Simulation summary

Crystal & Symmetry & Theory & Theoretical band gap [eV] \\
\hline
orthorhombic magnesium cadmium sulfide (MgCdS$_2$) & Pna2$_1$ & G0W0 with spin-orbit coupling & 3.9 \\
cubic indium aluminum phosphide (In$_7$AlP$_8$) & F$\bar{4}$3m & HSE06 & 1.7 \\